Simulation summary

crystal  symmetry  theory  static k value
F6 Na2 Ti1  R3  DFT (r2SCAN)  5